First-principles data

GGA-PBEsol predicts that the (010) surface of ordered Mg0.5Zn0.5S (space group Pnma) (7.3 Å thick) (remark: doubtful: the cells may differ in a second way, such as a distortion that only some of them made, so their differences needn't come from the stated change) has a surface energy of 0.48 J/m².